First-principles data

Formula & Symmetry & Functional & Modulus of rigidity (Hill average) [GPa] & Young's modulus (Voigt–Reuss–Hill average) [GPa] & VRH Poisson's ratio & Longitudinal acoustic velocity (polycrystalline average) [km/s] & Transverse elastic wave velocity in the polycrystal [km/s] & Elastic-constant Debye temperature T$_D$ [K] \\
\hline
Rh$_3$PdGa$_2$ & P2/m & SevenNet-l3i5 (machine-learned potential) & 45.65 & 126.4 & 0.385 & 4.773 & 2.066 & 285.9 \\
WTa$_3$C$_4$ & Amm2 & PET-OMAD-S (machine-learned potential) & 64.36 & 177.7 & 0.381 & 5.288 & 2.321 & 328.0 \\